DFT results

| Crystal | Space group | Case | Functional | Result |
|---|---|---|---|---|
| KCu$_{7}$CdO$_{8}$Se$_{2}$Cl$_{9}$ | C2/m, no. 12 | - | r2SCAN | electron effective mass 5.90 m_e |
| scandium plutonium iodide (ScPuI$_{6}$) | C2/m, no. 12 | - | r²SCAN+rVV10 | magnetic moment 0.00 μB/atom |
| zirconium iridium germanide (ZrIrGe) | Pnma, no. 62 | - | r2SCAN | field gradient Vzz (Zr) -4.54 ×10²¹ V/m²; field gradient's asymmetry (Zr) 0.20; quadrupole coupling size (Zr) 19.3 MHz; highest NQR line (Zr) 5.75 MHz; field gradient Vzz (Ge) 0.95 ×10²¹ V/m²; field gradient's asymmetry (Ge) 0.74 |
| CuRbTeSe$_{3}$ | P2$_{1}$/m, no. 11 | - | r²SCAN+rVV10 | mean Bader charge (Rb) 0.80 e; mean Bader charge (Cu) 0.36 e; mean Bader charge (Te) 0.94 e; mean Bader charge (Se) -0.70 e |
| calcium gold antimonide (Ca$_{3}$Au$_{9}$Sb$_{2}$) | Immm, no. 71 | 121Sb Mössbauer effect | r2SCAN | isomer shift against InSb (Sb) -1.24 mm/s; quadrupole coupling (Sb) -5.88 mm/s; field gradient Vzz (Sb) 13.4 ×10²¹ V/m²; field gradient's asymmetry (Sb) 0.93 |
| U-Mn-Al compound UMnAl$_{2}$ | Cmcm, no. 63 | - | r2SCAN | colour CIELAB (L*) 77; colour CIELAB (a*) -1; colour CIELAB (b*) 4; colour CIELAB (C*) 4 |
| sodium hafnium oxide (Na$_{6}$Hf$_{2}$O$_{7}$) | P$\bar{1}$, no. 2 | - | r2SCAN | energy above hull 12 meV/atom; cohesive energy 5.14 eV/atom; density 5.21 g/cm³; formation energy with spin-orbit coupling -2.536 eV/atom |
| Cu-Au-In compound Cu$_{2}$Au$_{6}$In | C2/m, no. 12 | - | r2SCAN | bulk modulus 129 GPa |